DFT results

tetragonal NiAuGa₄ (space group P4/mmm, tetragonal), (101) slab, NSP calculation by r2SCAN meta-GGA → electron work function 4.45 eV
orthorhombic HfZrSb (space group Pnma, orthorhombic), (001) slab by r2SCAN meta-GGA → electron work function 3.93 eV